According to PBE0-D3(BJ)/SMD//B3LYP-D4, the aqueous cleavage of the Ge-H bond of GeH(SiH3)2-H (a cluster model of SiGe) by F⁻ with NH4⁺ (3 further explicit waters, etchant at 1 mol/L, its parts already together, direct path with no adduct) (remark: this method missed its lab check) has a ΔG(separated reactants → reactant complex) at 25 °C of 28.6 kJ mol⁻¹, a Gibbs energy of the transition state relative to the separated reactants (Ge-F forms, Ge-N forms, Ge-H breaks and H transfer, 25 °C) of 142.8 kJ/mol and a G(product complex) − G(separated reactants) at 25 °C of 66.9 kJ mol⁻¹.
At the HSE level, diffusion of interstitial Hf in zincblende InP (#216) (path: the lowest for long-range travel, charge +2) shows an Em of 1.39 eV.
At the HSE06 ΔSCF on r2SCAN geometries level, an O atom (neighbours Ga at 1.80 Å (which has 4 O), Ga at 1.85 Å (4 O), In at 2.22 Å (6 O); 3.24 Å from the defect) at an O vacancy holding one H (charge +1; as H on metal; the missing O was bonded to 3 Ga; nearest metals Ga at 1.9 Å, Ga at 1.9 Å, Ga at 2.6 Å, In at 3.2 Å and Ga at 3.3 Å) in amorphous In-Ga oxide (In:Ga = 1:2) (remark: not checked against measurements; a learned potential made the glass; without the cell's charged background, about 0.2 eV higher per unit of positive charge) shows an O 1s BE shift vs. mean O BE of the defect-free film of 0.33 eV.
According to r²SCAN, an O atom (bonded to 3 In; to 4 In without the defect; 2.84 Å from the defect) at an O vacancy holding one H (charge +1; as H on metal; the missing O was bonded to 2 In and 1 Zn; nearest metals Zn at 1.9 Å, In at 2.2 Å, In at 2.6 Å, Zn at 2.7 Å and In at 3.3 Å) in amorphous In-Zn oxide (In:Zn = 5:1) (remark: not checked against measurements; a learned potential made the glass; includes a lasting rearrangement of the glass; without the cell's charged background, about 0.2 eV higher per unit of positive charge; with the core hole its sign may differ) has an O 1s binding energy shift without final-state effects, relative to the O average in the defect-free film of -0.47 eV and an initial-state ΔBE(O 1s) vs. the same atom without the defect of -0.21 eV.
At the r2SCAN+rVV10//rev-vdW-DF2 level, the reaction Ir(EtCp)(chd)(g) + 7/2 N2H4(g) → Ir(s) + C6H6(g) + 7 HCN(g) + 9 H2(g) (chd: 1,3-cyclohexadiene) (remark: this method missed its lab check, putting depositions too far uphill) shows a ΔE_rxn (electronic) of 9.30 eV, a ΔG at 200 °C with each gas at 1 bar of -1.54 eV, a ΔG at 300 °C with each gas at 1 bar of -3.29 eV and a ΔG at 400 °C with each gas at 1 bar of -5.06 eV.
According to HSE, interstitial H near the Ge(001)/Al2O3 interface (6.8 Å into the Ge from interface 2, the lower (001) face of Ge against Al2O3, bonded to 2 Ge at charge +1, bonded to 1 Ge at charge -1) (remark: one site in one model; this method missed its lab check) has a Fermi-contact term A_iso for Ge-73, atom of highest spin density, q = 0 of -86.5 MHz.
According to HSE, a Li–Cl defect pair (Li_Ga–Cl_O) in beta-Ga2O3 (#12) (charge 0, spin 1/2, on the Ga site with 4 O at a mean 1.84 Å and the O site with 3 Ga at a mean 1.91 Å, about C1 symmetry, nucleus: Ga with 4 O at 1.82 to 1.89 Å, 1.89 Å from the atom with the most spin) (remark: the isotropic part lacks core polarization) has a principal value of A(⁶⁹Ga) closest to zero of -73.9 MHz, a ⁶⁹Ga A-tensor eigenvalue of intermediate magnitude of -77.1 MHz and a largest-magnitude principal value of the ⁶⁹Ga hyperfine tensor of -78.9 MHz.
According to binary-encounter-Bethe (BEB) theory on G0W0 levels//ωB97X-D3(BJ), gaseous Y(OMe)3 (name: trimethoxoyttrium) (remark: not checked against measurements) has a total electron-impact ionization cross section at 70 eV of 19.9 Å², a total electron-impact ionization cross section at 100 eV of 19.7 Å², a total electron-impact ionization cross section at 200 eV of 16.0 Å², a total electron-impact ionization cross section at 500 eV of 9.60 Å² and a total electron-impact ionization cross section at 1000 eV of 5.86 Å².
At the ωB97X-D3(BJ) level, the homogeneous gas-phase silylation step Ti(CH3)Cl3 + SiH2Cl2 → Ti(SiHCl2)(CH3)Cl2 + HCl shows a Ti–Si internuclear separation for the new bond in the first-listed product of 2.53 Å, a Mayer bond order of the new Ti-Si bond in the first product of 0.91, a charge on Ti in the first product from Hirshfeld population analysis of 0.40 e, a d(H–Cl) of the new bond in the second product of 1.28 Å and a MBO(H–Cl) for the new bond in the second product of 0.99.
At the r2SCAN+rVV10 level, an O atom (in CrHO3; bonded to H and Cr; accepting an H bond from O, donating an H bond to O) of the adsorbed product of the step O-CrO2Cl* + H2O → O-CrO2(OH)* + HCl (earlier: CrO2Cl2 binds at O-H and loses Cl as HCl) on α-cristobalite SiO2(101) with 4.9 single silanols per nm² (coverage 0.61 per nm²) (remark: the product may have lower forms) shows a length of the O–H bond of 0.99 Å, a length of the O–Cr bond of 1.75 Å, a H-bond distance as acceptor, measured to the H on the donor O of 1.76 Å, a H···acceptor distance of the hydrogen bond donated to O of 1.69 Å and a perpendicular height above the outermost heavy atom of the adsorbate-free substrate of 1.3 Å.
According to HISS, interstitial O near the interface of SiO2 on Si3N4 (0.5 Å into the amorphous SiO2 from interface 2, bonded to 2 Si at charge +2, bonded to 2 Si at charge -2, Fermi level at the VBM of amorphous Si3N4, against O2 molecules) (remark: one site in one model; includes a wider rearrangement of the stack; the defect moves or rebonds away from this site; not converged with the cell's size; not checked against measurements) has a defect formation energy in charge state +2 of -1.91 eV.
At the r²SCAN level, PtAl2 (Fm-3m) (fluorite-type structure, under a constant hydrostatic pressure of 8 GPa, in tension along [111], other stresses relaxed, stress and strain counted from the hydrostatic state) shows a lateral strain ε_lat parallel to [1-10] at 1% axial extension of -0.4 %, a lateral strain ε_lat parallel to [1-10] at 2.5% axial extension of -0.9 %, a lateral strain ε_lat parallel to [1-10] at 5% axial extension of -1.8 % and a lateral strain ε_lat parallel to [1-10] at 7.5% axial extension of -2.7 %.
At the ωB97X-D3(BJ) level, the gas-phase protolysis InFI2 + HI → InI3 + HF shows an In–I internuclear separation for the new bond in the first-listed product of 2.60 Å, a Mayer bond order of the new In-I bond in the first product of 1.11, a charge on In in the first product from Hirshfeld population analysis of 0.42 e, a d(H–F) of the new bond in the second product of 0.93 Å and a MBO(H–F) for the new bond in the second product of 0.97.
At the r²SCAN level, an O atom (bonded to 1 In and 3 Ga; to 1 In and 2 Ga without the defect; 3.20 Å from the defect) at an O vacancy holding two H (charge +2; as one H on metal and a hydroxyl; the missing O was bonded to 2 Ga and 1 Zn; nearest metals Ga at 1.8 Å, Ga at 1.9 Å, Zn at 2.6 Å, Ga at 2.9 Å and Ga at 3.7 Å) in non-crystalline In–Ga–Zn oxide with [In]:[Ga]:[Zn] = 1:4:1 (remark: such values missed their lab check; a learned potential made the glass) shows a ¹⁷O quadrupole coupling C_Q (eQV_zz/h) of 3.27 MHz and a η (EFG) of 0.70.
At the optB88-vdW on rev-vdW-DF2 geometries level, an ordered monolayer of the silanetriol C12H28O3Si (O-H* + R-Si(OH)3 → O-Si(OH)2R* + H2O, R = dodecyl) on hydroxyl-covered m-ZrO2(-111) bearing 4.5 bridging OH/nm² (remark: this kind of calculation missed its lab check; the silanes aren't cross-linked; at one density or more, includes a rearrangement of the surface; at one density or more, protons moved, so the layer isn't quite the equation's product) shows a surface density that minimises the energy per molecule, of the two values 2.25 and 4.51 of 2.25 molecules/nm².
According to G0W0@ωB97X-D3(BJ)//ωB97X-D3(BJ), gaseous BH2(NHMe) (name: (methylamino)borane) (remark: not checked against measurements) has a vertical ionization energy from occupied level 8 (counted from the HOMO, degenerate levels as one) of 22.5 eV and a vertical ionization energy from occupied level 9 (counted from the HOMO, degenerate levels as one) of 28.1 eV.